Calculated properties

Crystal & Space group & Case & Theory & Remark & Initial-state chemical shift of the sulfur 2p binding energy for one atom 5.3 Å from the centre of the defect, referenced to the perfect lattice [eV] \\
\hline
2H-MoS$_{2}$ & P6$_{3}$/mmc & P-vacancy pair (P$_{S}$–V$_{S}$), 2H phase, at the experimental lattice parameters, q = -1 & DFT (r2SCAN) & such values missed their lab check, which had only other elements & -0.45 \\